First-principles data

Q: What does r2SCAN+rVV10 give for the reaction [C7H18NSi]* + Hf(NMe2)4 → NMe2* + [C7H18NSi]Hf(NMe2)3* (Hf(NMe2)4 = tetrakis(dimethylamido)hafnium) at a full inhibitor layer of (diethylamino)trimethylsilane (bound by SiMe3(NEt2) → SiC7H18N* + ½ H2; 2.0 per nm²) on bare W(110) (1.48 nm² cell) (remark: not checked against measurements)?
A: The reaction energy with the products still adsorbed, referenced to the separated reactants is 0.23 eV.

Q: What does ωB97M-V//PBE0-D3(BJ) give for the gas-phase reaction Ir(thd)(cod) + NH3 → Ir(NH2)(cod) + Hthd (cod: 1,5-cyclooctadiene, thd: 2,2,6,6-tetramethyl-3,5-heptanedionato) (remark: not checked against measurements; a species has a lower, rearranged form)?
A: The ΔH_298K for the reaction is 183.6 kJ mol⁻¹, the ΔG_rxn at 298 K and 1 bar is 164 kJ mol⁻¹, the ΔG_rxn at 500 K and 1 bar is 150 kJ mol⁻¹ and the ΔG_rxn at 700 K and 1 bar is 135 kJ mol⁻¹.

Task: estimate the rev-vdW-DF2 result for adsorbed NH2 on Ru(0001) with preadsorbed NH at 9.8 per nm² (1.02 nm² cell) (remark: this method missed its lab check on clean surfaces; the layer rearranges into a higher form than its reference, and a lower one may exist).
Answer: ΔEf [NH3(g)/H2(g) reference] 0.04 eV and ΔΔE_ads vs. clean surface (positive = weaker binding) 0.79 eV

Task: estimate the ωB97M-V//ωB97X-D3(BJ) result for the gas-phase dissociation NiOBr⁺ (rearranged) → NiBr + O⁺ (remark: not checked against measurements; the double hybrid and the other functionals disagree).
Answer: D(0 K) 7.11 eV

Task: estimate the r2SCAN+rVV10 result for BH3 adsorbed on the clean Mo(110) surface (coverage 0.89 per nm², intact).
Answer: E_def,surf 0.12 eV, deformation energy of the adsorbate 1.03 eV, interaction energy of the deformed adsorbate and surface -4.33 eV, non-local van der Waals contribution to the adsorption energy -0.19 eV, ΔZPVE upon adsorption 0.06 eV and highest adsorbate harmonic frequency 2108 1/cm

Task: estimate the harmonic transition-state theory on RPBE//rev-vdW-DF2 result for the reaction AlH2I* → AlHI* + H* on Al/Rh-terminated RhAl(110).
Answer: log10 γ at 300 °C, γ = reaction probability per gas-surface collision 0.0

Q: What does r2SCAN on r2SCAN+rVV10 geometries give for a free-standing (100) film of 6 cation layers cut from polar orthorhombic (Pca21) Hf0.5Zr0.5O2 (polar axis c, Hf and Zr in alternate planes, with 1 × (3 O replaced by 2 N) on each face per 26 Å² cell) (remark: not checked against measurements)?
A: The surface energy σ (mean of both faces, relative to the crystal and free NH3 and H2O at 0 K) is 5.2 J/m², the ΔE vs. bulk m-phase (P21/c) and free NH3 and H2O at 0 K is 1433.9 meV per cation, the total energy of the corresponding bulk phase relative to the bulk m-phase (P21/c) is 54.6 meV per cation, the ΔE_rxn for the bare film reacting with NH3 to release H2O, per 3 O exchanged for 2 N (negative = exothermic) is 5.726 eV and the vacuum level offset ΔE_vac (positive polar face minus negative polar face) is -0.26 eV.

Task: estimate the r2SCAN+rVV10//rev-vdW-DF2 result for Al(CH2CHCH2)Cl2 adsorbed on Al/Ir-terminated IrAl(110) (remark: the same calculation in rev-vdW-DF2 missed its lab check on binding energies).
Answer: ΔG of adsorption at 200 °C and a pressure of 10 Pa, harmonic adsorbate model -1.76 eV, ΔG of adsorption at 300 °C and a pressure of 10 Pa, harmonic adsorbate model -1.45 eV and ΔG of adsorption at 400 °C and a pressure of 10 Pa, harmonic adsorbate model -1.14 eV

Task: estimate the rev-vdW-DF2 result for dissociation of adsorbed SiI2N(CH3)2 into SiIN(CH3)2* and I* on Si-terminated C54 TiSi2(111).
Answer: d(Si–I) at the transition state for the bond being cleaved 3.18 Å, ν_imag of the transition state (magnitude, slab frozen) 74 1/cm, q_Bader(ads) at the TS -0.72 e and ΔZPE‡ (forward) -0.02 eV

Task: estimate the LDA result for polar orthorhombic (Pca21) HfO2 with La on 6.25% of the cation sites, Al on 6.25% of the cation sites and compensating vacancies on 3.12% of the O sites (stress-free, one quasi-random Hf28La2Al2O62 cell, single domain, axis 1 the long one and 3 along the polarization as counted from fluorite) (remark: not checked against measurements; the polar phase is strongly distorted).
Answer: stiffness matrix element C11 336 GPa, stiffness matrix element C22 366 GPa, stiffness matrix element C33 379 GPa, stiffness matrix element C23 135 GPa, stiffness matrix element C13 117 GPa and stiffness matrix element C12 141 GPa

Q: What does harmonic transition-state theory on r2SCAN+rVV10//rev-vdW-DF2 give for CHC(CF2)O* → CHC(CF)O* + F* on Cu(111) (remark: the same calculation in rev-vdW-DF2 missed its lab check on barriers)?
A: The decadic logarithm of the forward rate coefficient in s⁻¹ at 200 °C is 8.7, the decadic logarithm of the forward rate coefficient in s⁻¹ at 300 °C is 9.5, the decadic logarithm of the forward rate coefficient in s⁻¹ at 400 °C is 10.1 and the log10 of the backward rate constant in site⁻¹ s⁻¹ at 300 °C and unit coverages is 6.1.

Task: estimate the ωB97M-V//ωB97X-D3(BJ) result for gaseous MoI4 (name: molybdenum tetraiodide) (remark: the singlet is spin-contaminated, so the true gap is probably about twice this).
Answer: singlet energy relative to the triplet (without ZPE) 0.31 eV

Q: What does LC-ωPBE-D3(BJ)/SMD//B3LYP-D4 give for the aqueous cleavage of the Si-O bond of Si(OH)3-OH by F⁻ with NH4⁺ (3 further explicit waters, etchant at 1 mol/L, its parts already together, associative path) (remark: this method missed its lab check)?
A: The overall free-energy barrier ΔG‡ (25 °C, largest climb from the reactants or any earlier minimum) is 63.2 kJ mol⁻¹ and the log10 of the Eyring rate constant per bond (s⁻¹) at 25 °C and 1 M preassociated etchant is 1.7.

Q: What does r2SCAN+rVV10 give for charge-compensated Al/Y co-doped polar orthorhombic HfO2 (Pca2_1) with Al on 6.25% and Y on 6.25% of cation sites and vacancies on 3.12% of O sites (stress-free, one quasi-random Hf28Al2Y2O62 cell) (remark: the polar phase is strongly distorted)?
A: The mean static dielectric constant at fixed strain is 26.6, the static dielectric constant along the long a axis at fixed strain is 19.1, the εb at fixed strain (static) is 27.8 and the static dielectric tensor component ε33 at fixed strain, with 3 along the polar axis c is 32.8.

Q: What does optB88-vdW//rev-vdW-DF2 give for the Langmuir–Hinshelwood step cyclo[CH2CH2CHCHCH2CHCHCH](a) + O(a) → cyclo[CH2CHCHCHCH2CHCHCH](a) + OH(a) over Rh(111) (remark: not checked against measurements)?
A: The reaction energy for separately adsorbed reactants and products is -0.09 eV.

Q: What does rev-vdW-DF2 give for the transition state for diffusion of O into the Si-terminated tetragonal WSi2(112) surface (1.2 O atoms/nm², between its most stable site up to 2.15 Å deep and that 2.15 to 4.3 Å deep)?
A: The largest host-lattice atomic displacement u_max is 0.66 Å and the host strain energy E_strain is 1.64 eV.